| crystal | system | method | conduction band minimum below the vacuum level [eV] |
|---|---|---|---|
| BaBi$_2$Te$_4$ | sheet | r²SCAN | 4.56 |